RhPt3Al4 (R3), neutral point defect Va_Rh, relative to the pure elements, supercell of 32 atoms; r2SCAN+SOC (remark: doubtful: it includes the strain energy of another functional's geometry); E_f 1.68 eV
rhombohedral KNbO3 (R3m), neutral O interstitial, 35-atom cell, from the pure elements; MACE-MPA-0 (machine-learned potential); E_f 1.32 eV
Ti2Pt2GeSi (R3m), neutral point defect Va_Ge (site 2 of 2), relative to the pure elements, supercell of 48 atoms; rev-vdW-DF2 (remark: doubtful: it includes the strain energy of another functional's geometry); E_f 3.86 eV
BaSb (P-62m), neutral point defect Va_Ba (site 2 of 2), in the barium-rich limit, using a cell of 36 atoms; SevenNet-0 (machine-learned potential); E_f 3.01 eV
ZrTiTa2Si8 (Amm2), neutral point defect Va_Si (next to 4 Si, 2 Ta and 2 Ti), relative to the pure elements, supercell of 36 atoms; DFT-PBEsol (remark: doubtful: it relaxed to a cell whose proportions differ from the given one's by over 8%); E_f 0.62 eV
MgCdZn2O4 (R3m), neutral O vacancy (next to 1 Cd and 3 Mg), 32-atom cell, from the pure elements; DFT-PBEsol; E_f 4.63 eV
Zr3TiN4 (I4/mmm), neutral point defect Va_N (next to 1 Ti and 5 Zr), relative to the pure elements, supercell of 32 atoms; DFT-r2SCAN; E_f 3.53 eV
RbScTe2 (P6_3/mmc), neutral point defect Va_Sc, relative to the pure elements, supercell of 32 atoms; DFT (LDA) (remark: doubtful: it includes the strain energy of another functional's geometry); E_f 5.49 eV
Na2TiTeO6 (R-3), neutral point defect Te_Ti, relative to the pure elements, supercell of 40 atoms; BEEF-vdW; E_f 7.29 eV
Sn5HgSe6 (C2/m), neutral Sn vacancy (site 1 of 3), 36-atom cell, from the pure elements; SevenNet-0 (machine-learned potential); E_f 0.41 eV
Sc3Ir2In3 (P-62m), neutral point defect Sc_Ir, relative to the pure elements, supercell of 24 atoms; DFT-r2SCAN; E_f 2.08 eV
Pd8AgZn2 (C2/m), neutral point defect Ag_Pd (site 1 of 4), relative to the pure elements, supercell of 33 atoms; DFT-r2SCAN; E_f 0.13 eV